Calculated properties

At the r2SCAN level, Ca2RuPtSn4 (space group Amm2) shows a shortest Ru–Sn bond length of 2.73 Å, a shortest Pt–Sn bond length of 2.77 Å, a shortest Ca–Ru bond length of 3.02 Å and a shortest Ca–Pt bond length of 3.05 Å.